Calculated properties

According to r²SCAN+rVV10, ThOSe (P4/nmm) has an E_f of -3.27 eV atom⁻¹.

At the r2SCAN level, CsLi2VO4 (Imm2, No. 44) shows an E_f of -2.39 eV atom⁻¹.

According to r2SCAN, Cu2Zn4Si2O9 (Cmc21) has an E_f of -1.90 eV atom⁻¹.

At the r²SCAN+rVV10 level, NaYPo2 (P-3m1, No. 164) shows an E_f of -1.28 eV atom⁻¹.

At the r2SCAN level, Zr2RuPdP2 (P21/m) shows an E_f of -1.23 eV atom⁻¹.

At the r²SCAN+rVV10 level, MgInAlO4 (Imma, No. 74) shows an E_f of -2.67 eV atom⁻¹.

At the r2SCAN level, TmOF (R-3m) shows an E_f of -4.29 eV atom⁻¹.

According to HSE06+D3, Cu3TaTe2Se2 (Cmm2, No. 35) has an E_f of -0.40 eV atom⁻¹.

At the r2SCAN level, Ni5GaSb3 (P-6m2, No. 187) shows an E_f of -0.29 eV atom⁻¹.

At the r²SCAN+rVV10 level, La3YSb2 (P-4m2, No. 115) shows an E_f of -1.02 eV atom⁻¹.

According to r²SCAN+rVV10, CsCaPO4 (P63, No. 173) has an E_f of -2.83 eV atom⁻¹.

According to r2SCAN, NaNb2O4 (Pmm2) has an E_f of -2.56 eV atom⁻¹.